La2PdCu3As4 (C222), Li substituting for Cu (4-fold site), 1 in 9
functional: r²SCAN
remark: doubtful: the k-mesh, or the interpolation on it, may be too coarse
cell parameter a: 6.147 angstrom
b-axis length: 6.192 angstrom